compound, symmetry, system, functional, remark, result
TmAcWO6, P312, manganese-on-tungsten substitution, r2SCAN with HSE06 band edges, -, unpaired-electron count n_unp at a net charge of +1 4; unpaired-electron count n_unp at a net charge of -2 3
Mg2CdTe3, Cc, magnesium interstitial, r2SCAN+rVV10 with HSE06 band edges, further charges may be stable, unpaired-electron count n_unp at a net charge of +2 0.00; unpaired-electron count n_unp at a net charge of +1 1
LiScO2, I4_1/amd, magnesium-on-lithium substitution, r2SCAN with HSE06 band edges, further charges may be stable, unpaired-electron count n_unp at a net charge of +1 0.00; unpaired-electron count n_unp at a net charge of 0 1
GaAl3O6, R-3, "vacancy on the oxygen sublattice, 18f (0.0, 0.31, 0.13)", r2SCAN with HSE06 band edges, further charges may be stable, unpaired-electron count n_unp at a net charge of +2 0.00; unpaired-electron count n_unp at a net charge of +1 1; unpaired-electron count n_unp at a net charge of 0 0.00
LiAsSe2, Cc, vacancy on the lithium sublattice, r2SCAN with HSE06 band edges, further charges may be stable, unpaired-electron count n_unp at a net charge of +1 0.00; unpaired-electron count n_unp at a net charge of 0 1; unpaired-electron count n_unp at a net charge of -1 0.00
Zn2TeSe, I-42d, vacancy on the zinc sublattice, r2SCAN+rVV10 with HSE06 band edges, further charges may be stable, unpaired-electron count n_unp at a net charge of -1 1; unpaired-electron count n_unp at a net charge of -2 0.00
CuInSiS4, I-4, Ni on Cu's site, r2SCAN with HSE06 band edges, -, unpaired-electron count n_unp at a net charge of +1 2; unpaired-electron count n_unp at a net charge of 0 1; unpaired-electron count n_unp at a net charge of -1 0.00
Ra2B5O9I, Pnn2, "potassium-on-radium substitution, crystallographic site 4c, frac. coords. [0.22, 0.55, 0.15]", r2SCAN with HSE06 band edges, further charges may be stable, unpaired-electron count n_unp at a net charge of 0 1; unpaired-electron count n_unp at a net charge of -1 0.00
Ge2ON2, Cmc2_1, carbon-on-nitrogen substitution, r2SCAN with HSE06 band edges, further charges may be stable, unpaired-electron count n_unp at a net charge of 0 1; unpaired-electron count n_unp at a net charge of -1 0.00
Ba2Nb2O7, Cmc2_1, hydrogen at an interstitial site, r2SCAN with HSE06 band edges, -, unpaired-electron count n_unp at a net charge of +1 0.00; unpaired-electron count n_unp at a net charge of 0 1; unpaired-electron count n_unp at a net charge of -1 0.00
LiNbO3-type ZnGeO3, -, lithium-on-zinc substitution, r2SCAN with HSE06 band edges, further charges may be stable, unpaired-electron count n_unp at a net charge of 0 1; unpaired-electron count n_unp at a net charge of -1 0.00
Y3Au3Sb4, I-43d, Y on Au's site, r2SCAN with HSE06 band edges, -, unpaired-electron count n_unp at a net charge of +2 0.00; unpaired-electron count n_unp at a net charge of +1 1
antifluorite K2PtCl6, -, strontium-on-potassium substitution, r2SCAN+rVV10 with HSE06 band edges, further charges may be stable, unpaired-electron count n_unp at a net charge of +1 0.00; unpaired-electron count n_unp at a net charge of 0 1
cubic Y2O3, -, "lithium-on-yttrium substitution, Wyckoff site 8a, x = 0, y = 0, z = 0", r2SCAN with HSE06 band edges, -, unpaired-electron count n_unp at a net charge of +2 0.00; unpaired-electron count n_unp at a net charge of +1 1; unpaired-electron count n_unp at a net charge of 0 0.00; unpaired-electron count n_unp at a net charge of -1 1; unpaired-electron count n_unp at a net charge of -2 0.00
RbBiCr4O14, P2_1/c, barium-on-rubidium substitution, r2SCAN with HSE06 band edges, further charges may be stable, unpaired-electron count n_unp at a net charge of +1 0.00; unpaired-electron count n_unp at a net charge of 0 1
FeSe2, Pa-3, oxygen-on-selenium substitution, r2SCAN with HSE06 band edges, -, unpaired-electron count n_unp at a net charge of +2 2; unpaired-electron count n_unp at a net charge of 0 0.00